First-principles data

crystal & space group & method & remark & formation energy [eV/atom] \\
\hline
Ta2CoAl3 & P63/mmc & r2SCAN meta-GGA & - & -0.4 \\
monoclinic PbSeS & P2/m, #10 & HSE06 hybrid DFT & doubtful: it includes the strain energy of another functional's geometry & -0.3 \\